Simulation summary

Within DFT (r2SCAN), SmPd₂Al₃ (P6/mmm, hexagonal) is found to have a superconducting gap without 4f moments of 0.065 meV, a London penetration depth without 4f moments of 43 nm, a coherence length without 4f moments of 1600 nm, a Sommerfeld coefficient with phonon enhancement of 7.9 mJ/(K² mol of formula units), a states of both spins at Fermi level of 0.39 per eV per atom and a plasma energy of 5.5 eV. Ho₂OsGe₂ (C2/m, monoclinic) was studied in DFT (r2SCAN), where its superconducting gap without 4f moments equals 0.16 meV, its gap spread without 4f moments equals 34 %, its London penetration depth without 4f moments equals 130 nm, its coherence length without 4f moments equals 190 nm, its Sommerfeld coefficient with phonon enhancement equals 9.6 mJ/(K² mol of formula units) and its states of both spins at Fermi level equals 0.54 per eV per atom. DyAu₂Si₂ (I4/mmm, tetragonal) was studied in DFT (r2SCAN), where its superconducting gap without 4f moments equals 0.036 meV, its London penetration depth without 4f moments equals 46 nm, its coherence length without 4f moments equals 3600 nm, its Sommerfeld coefficient with phonon enhancement equals 4.0 mJ/(K² mol of formula units), its states of both spins at Fermi level equals 0.24 per eV per atom and its plasma energy equals 5.1 eV. C14 Laves phase DyMg₂ (P6₃/mmc, hexagonal) was studied in DFT (r2SCAN), where its superconducting gap without 4f moments equals 0.052 meV, its London penetration depth without 4f moments equals 71 nm, its coherence length without 4f moments equals 980 nm, its Sommerfeld coefficient with phonon enhancement equals 8.9 mJ/(K² mol of formula units), its states of both spins at Fermi level equals 0.87 per eV per atom and its plasma energy equals 3.3 eV. Tm2Ni2Sn (P4/mbm) was studied in DFT (r2SCAN), where its superconducting gap without 4f moments equals 0.025 meV, its London penetration depth without 4f moments equals 54 nm, its coherence length without 4f moments equals 3000 nm, its Sommerfeld coefficient with phonon enhancement equals 8.9 mJ/(K² mol of formula units), its states of both spins at Fermi level equals 0.55 per eV per atom and its plasma energy equals 4.3 eV. TbPdTl (P-62m, hexagonal) was studied in DFT (r2SCAN), where its superconducting gap without 4f moments equals 0.39 meV, its gap spread without 4f moments equals 57 %, its London penetration depth without 4f moments equals 72 nm, its coherence length without 4f moments equals 110 nm, its Sommerfeld coefficient with phonon enhancement equals 10 mJ/(K² mol of formula units) and its states of both spins at Fermi level equals 0.86 per eV per atom. Tm2AlSi2 (Immm) was studied in DFT (r2SCAN), where its superconducting gap without 4f moments equals 0.14 meV, its gap spread without 4f moments equals 56 %, its London penetration depth without 4f moments equals 55 nm, its coherence length without 4f moments equals 540 nm, its Sommerfeld coefficient with phonon enhancement equals 8.8 mJ/(K² mol of formula units) and its states of both spins at Fermi level equals 0.51 per eV per atom. Within DFT (r2SCAN), HoGa₃ (Pm-3m, cubic) is found to have a superconducting gap without 4f moments of 0.54 meV, a gap spread without 4f moments of 29 %, a London penetration depth without 4f moments of 35 nm, a coherence length without 4f moments of 210 nm, a Sommerfeld coefficient with phonon enhancement of 7.1 mJ/(K² mol of formula units) and a states of both spins at Fermi level of 0.44 per eV per atom. Within DFT (r2SCAN), PrPdCd (P-62m) is found to have a superconducting gap without 4f moments of 0.12 meV, a London penetration depth without 4f moments of 71 nm, a coherence length without 4f moments of 460 nm, a Sommerfeld coefficient with phonon enhancement of 7.4 mJ/(K² mol of formula units), a states of both spins at Fermi level of 0.69 per eV per atom and a plasma energy of 3.4 eV.